compound; space group; system; theory; result
TaW5Mo6; Immm; (001) surface, 13.4 Å film; r²SCAN; "⟨d_NN⟩ 2.692 Å; slab thickness d between the centres of the outermost atoms 11.18 Å; smallest interatomic separation 2.636 Å"
ScHf4Zn5; P4/mmm; -; PBEsol; electronic DOS in a window of about ±0.2 eV centered on the Fermi energy 0.525 states/eV per atom